Compound	Case	Method	Remark	Result
interstitial H near the interface of amorphous Al2O3 on monolayer MoS2	0.1 Å into the monolayer MoS2 from interface 2, bonded to 1 O at charge +1, bonded to 1 Al at charge -1	HSE06+D3(BJ)	one site in one model; one charge is only metastable; includes a wider rearrangement of the stack; not converged with the cell's size; its depth differs with its charge; this method missed its lab check	Et − EV (+1/0, ML MoS₂) 4.29 eV; depth of the (+1/0) trap level below the conduction band edge of monolayer MoS₂ -2.17 eV; thermodynamic transition level ε(+1/0) relative to the valence band maximum of amorphous Al₂O₃ 5.42 eV; separation between the amorphous Al₂O₃ conduction-band edge and the +1/0 trap level, EC − Et 0.02 eV
Mo_Si near the a-SiO₂/monolayer MoS₂ interface	6.9 Å deep in the a-SiO₂ layer measured from interface 2, bonded to 4 O	r2SCAN+rVV10	one site in one model; one charge is only metastable; includes a wider rearrangement of the stack; the same calculation in HSE06 missed its lab check	Et − EV (0/-1, ML MoS₂) 3.06 eV